Calculated properties

Compound, Case, Method, Cutoff frequency for 50% of the phonon heat transport [1/cm], Cutoff frequency for 90% of the phonon heat transport [1/cm]
double perovskite Sr2SmSbO6, 600 K, r2SCAN, 56, 216